r2SCAN (on a learned potential's structures, which DFT didn't relax again where its forces were small, with any size correction from that potential's own relaxations) run on NaSr3NbO6 (R-3c), ion: H, by: interstitial, directions: 1 finished: activation energy for interstitial hydrogen hopping = 0.55 eV